First-principles data

Formula, Space group, Method, Result
aluminium arsenate, Cmmm, DFT (r2SCAN), root-mean-square displacement of aluminum atoms along a at 298 K 0.052 Å; root mean square displacement (RMSD) of Al along the crystallographic b axis at 298 K 0.066 Å; rms vibrational amplitude of aluminum in the c direction at 298 K 0.048 Å; root-mean-square displacement of arsenic atoms along a at 298 K 0.043 Å; root mean square displacement (RMSD) of As along the crystallographic b axis at 298 K 0.053 Å; rms vibrational amplitude of arsenic in the c direction at 298 K 0.042 Å
double perovskite Ca₂MgTeO₆, -, DFT (r2SCAN), root-mean-square displacement of tellurium atoms along a at 298 K 0.052 Å; root mean square displacement (RMSD) of Te along the crystallographic b axis at 298 K 0.052 Å; rms vibrational amplitude of tellurium in the c direction at 298 K 0.052 Å; root-mean-square displacement of oxygen atoms along a at 298 K 0.079 Å; root mean square displacement (RMSD) of O along the crystallographic b axis at 298 K 0.080 Å; rms vibrational amplitude of oxygen in the c direction at 298 K 0.080 Å
lithium gallium sulfide, Pna2₁, DFT (r2SCAN), root-mean-square displacement of sulfur atoms along a at 298 K 0.107 Å; root mean square displacement (RMSD) of S along the crystallographic b axis at 298 K 0.102 Å; rms vibrational amplitude of sulfur in the c direction at 298 K 0.104 Å
Cu₂MnGeS₄, I4̄2m, DFT (r2SCAN), rms vibrational amplitude of copper in the c direction at 298 K 0.128 Å; 298 K rms displacement ⟨u_⊥c²⟩^(1/2) of copper atoms 0.124 Å; rms vibrational amplitude of manganese in the c direction at 298 K 0.124 Å; 298 K rms displacement ⟨u_⊥c²⟩^(1/2) of manganese atoms 0.106 Å; rms vibrational amplitude of germanium in the c direction at 298 K 0.087 Å; 298 K rms displacement ⟨u_⊥c²⟩^(1/2) of germanium atoms 0.089 Å
Hf2FePtSb2, I-42d, DFT (r2SCAN), rms vibrational amplitude of hafnium in the c direction at 298 K 0.061 Å; 298 K rms displacement ⟨u_⊥c²⟩^(1/2) of hafnium atoms 0.062 Å; rms vibrational amplitude of iron in the c direction at 298 K 0.062 Å; 298 K rms displacement ⟨u_⊥c²⟩^(1/2) of iron atoms 0.062 Å; rms vibrational amplitude of platinum in the c direction at 298 K 0.063 Å; 298 K rms displacement ⟨u_⊥c²⟩^(1/2) of platinum atoms 0.062 Å
Ba₄Ir₂O₉, P3̄m1, DFT (r2SCAN), rms vibrational amplitude of barium in the c direction at 298 K 0.091 Å; 298 K rms displacement ⟨u_⊥c²⟩^(1/2) of barium atoms 0.089 Å; rms vibrational amplitude of iridium in the c direction at 298 K 0.067 Å; 298 K rms displacement ⟨u_⊥c²⟩^(1/2) of iridium atoms 0.059 Å; rms vibrational amplitude of oxygen in the c direction at 298 K 0.110 Å; 298 K rms displacement ⟨u_⊥c²⟩^(1/2) of oxygen atoms 0.106 Å
gallium oxide chloride, Pmmn, r2SCAN+rVV10, root-mean-square displacement of chlorine atoms along a at 298 K 0.086 Å; root mean square displacement (RMSD) of Cl along the crystallographic b axis at 298 K 0.138 Å; rms vibrational amplitude of chlorine in the c direction at 298 K 0.102 Å
manganese(IV) selenite, P2₁/c, r2SCAN+U, root-mean-square displacement of oxygen atoms along a at 298 K 0.094 Å; root mean square displacement (RMSD) of O along the crystallographic b axis at 298 K 0.102 Å; rms vibrational amplitude of oxygen in the c direction at 298 K 0.099 Å
Nb₂Pd₃Se₈, Pbam, DFT (r2SCAN), root-mean-square displacement of palladium atoms along a at 298 K 0.095 Å; root mean square displacement (RMSD) of Pd along the crystallographic b axis at 298 K 0.094 Å; rms vibrational amplitude of palladium in the c direction at 298 K 0.100 Å; root-mean-square displacement of niobium atoms along a at 298 K 0.087 Å; root mean square displacement (RMSD) of Nb along the crystallographic b axis at 298 K 0.088 Å; rms vibrational amplitude of niobium in the c direction at 298 K 0.083 Å
Ag5BS4, Pmmn, DFT (r2SCAN), root-mean-square displacement of sulfur atoms along a at 298 K 0.109 Å; root mean square displacement (RMSD) of S along the crystallographic b axis at 298 K 0.120 Å; rms vibrational amplitude of sulfur in the c direction at 298 K 0.108 Å
AgCuIn₂S₄, I4̄2m, DFT (r2SCAN), rms vibrational amplitude of sulfur in the c direction at 298 K 0.108 Å; 298 K rms displacement ⟨u_⊥c²⟩^(1/2) of sulfur atoms 0.113 Å
CoGeTe₃, R3̄, r2SCAN+rVV10, rms vibrational amplitude of cobalt in the c direction at 298 K 0.131 Å; 298 K rms displacement ⟨u_⊥c²⟩^(1/2) of cobalt atoms 0.078 Å; rms vibrational amplitude of germanium in the c direction at 298 K 0.176 Å; 298 K rms displacement ⟨u_⊥c²⟩^(1/2) of germanium atoms 0.088 Å; rms vibrational amplitude of tellurium in the c direction at 298 K 0.130 Å; 298 K rms displacement ⟨u_⊥c²⟩^(1/2) of tellurium atoms 0.091 Å
Cs₃AuGe₄, Pmmn, DFT (r2SCAN), root-mean-square displacement of germanium atoms along a at 298 K 0.168 Å; root mean square displacement (RMSD) of Ge along the crystallographic b axis at 298 K 0.164 Å; rms vibrational amplitude of germanium in the c direction at 298 K 0.121 Å
CsSm₂Ag₃Te₅, Cmcm, r2SCAN+rVV10, root-mean-square displacement of samarium atoms along a at 298 K 0.106 Å; root mean square displacement (RMSD) of Sm along the crystallographic b axis at 298 K 0.118 Å; rms vibrational amplitude of samarium in the c direction at 298 K 0.105 Å; root-mean-square displacement of tellurium atoms along a at 298 K 0.111 Å; root mean square displacement (RMSD) of Te along the crystallographic b axis at 298 K 0.111 Å; rms vibrational amplitude of tellurium in the c direction at 298 K 0.108 Å
Sm₃NiGaS₇, P6₃, DFT (r2SCAN), rms vibrational amplitude of samarium in the c direction at 298 K 0.092 Å; 298 K rms displacement ⟨u_⊥c²⟩^(1/2) of samarium atoms 0.090 Å; rms vibrational amplitude of nickel in the c direction at 298 K 0.096 Å; 298 K rms displacement ⟨u_⊥c²⟩^(1/2) of nickel atoms 0.092 Å; rms vibrational amplitude of gallium in the c direction at 298 K 0.078 Å; 298 K rms displacement ⟨u_⊥c²⟩^(1/2) of gallium atoms 0.094 Å
Hf2ZrN2, R-3m, DFT (r2SCAN), rms vibrational amplitude of hafnium in the c direction at 298 K 0.054 Å; 298 K rms displacement ⟨u_⊥c²⟩^(1/2) of hafnium atoms 0.053 Å; rms vibrational amplitude of zirconium in the c direction at 298 K 0.054 Å; 298 K rms displacement ⟨u_⊥c²⟩^(1/2) of zirconium atoms 0.051 Å; rms vibrational amplitude of nitrogen in the c direction at 298 K 0.063 Å; 298 K rms displacement ⟨u_⊥c²⟩^(1/2) of nitrogen atoms 0.061 Å
IrSbP, P2₁/c, DFT (r2SCAN), root-mean-square displacement of phosphorus atoms along a at 298 K 0.059 Å; root mean square displacement (RMSD) of P along the crystallographic b axis at 298 K 0.058 Å; rms vibrational amplitude of phosphorus in the c direction at 298 K 0.058 Å
VMoO₂, Pc, r2SCAN+U, root-mean-square displacement of vanadium atoms along a at 298 K 0.070 Å; root mean square displacement (RMSD) of V along the crystallographic b axis at 298 K 0.063 Å; rms vibrational amplitude of vanadium in the c direction at 298 K 0.061 Å; root-mean-square displacement of molybdenum atoms along a at 298 K 0.068 Å; root mean square displacement (RMSD) of Mo along the crystallographic b axis at 298 K 0.079 Å; rms vibrational amplitude of molybdenum in the c direction at 298 K 0.072 Å
SrLaNiRuO6, Pc, r2SCAN+U, root-mean-square displacement of oxygen atoms along a at 298 K 0.083 Å; root mean square displacement (RMSD) of O along the crystallographic b axis at 298 K 0.087 Å; rms vibrational amplitude of oxygen in the c direction at 298 K 0.084 Å
Ba2CrMoO6, I4/mmm, r2SCAN+U, rms vibrational amplitude of barium in the c direction at 298 K 0.069 Å; 298 K rms displacement ⟨u_⊥c²⟩^(1/2) of barium atoms 0.068 Å; rms vibrational amplitude of chromium in the c direction at 298 K 0.055 Å; 298 K rms displacement ⟨u_⊥c²⟩^(1/2) of chromium atoms 0.055 Å; rms vibrational amplitude of molybdenum in the c direction at 298 K 0.050 Å; 298 K rms displacement ⟨u_⊥c²⟩^(1/2) of molybdenum atoms 0.051 Å
BaMnP₂S₈, P3̄, DFT (r2SCAN), rms vibrational amplitude of sulfur in the c direction at 298 K 0.117 Å; 298 K rms displacement ⟨u_⊥c²⟩^(1/2) of sulfur atoms 0.102 Å
Rb₂LiCoH₆, P3̄m1, DFT (r2SCAN), rms vibrational amplitude of hydrogen in the c direction at 298 K 0.172 Å; 298 K rms displacement ⟨u_⊥c²⟩^(1/2) of hydrogen atoms 0.180 Å
FeTh2Se5, C2/c, DFT (r2SCAN), root-mean-square displacement of iron atoms along a at 298 K 0.118 Å; root mean square displacement (RMSD) of Fe along the crystallographic b axis at 298 K 0.116 Å; rms vibrational amplitude of iron in the c direction at 298 K 0.118 Å; root-mean-square displacement of thorium atoms along a at 298 K 0.088 Å; root mean square displacement (RMSD) of Th along the crystallographic b axis at 298 K 0.096 Å; rms vibrational amplitude of thorium in the c direction at 298 K 0.084 Å
YOS, Cmce, DFT (r2SCAN), root-mean-square displacement of sulfur atoms along a at 298 K 0.090 Å; root mean square displacement (RMSD) of S along the crystallographic b axis at 298 K 0.095 Å; rms vibrational amplitude of sulfur in the c direction at 298 K 0.095 Å